Task: estimate the r2SCAN+D3(BJ) result for C10H6Tl2F4N4 (space group C2/m, no. 12) (pressure: 4 GPa).
Answer: longest N bond length in the first coordination shell 1.354 angstrom and volume change -15.64 %